Calculations on OH adsorbed on Ir(111) precovered with 11.6 F per nm² (1.03 nm² cell) with rev-vdW-DF2 yield a shortest bond from adsorbate O to surface Ir of 2.10 Å and a O-H bond length within the adsorbate of 1.01 Å.